DFT results

gaseous TiF4(C2H4), name: (ethylene)tetrafluorotitanium | ωB97M-V without VV10//ωB97X-D3(BJ) | net dipole moment: 2.19 D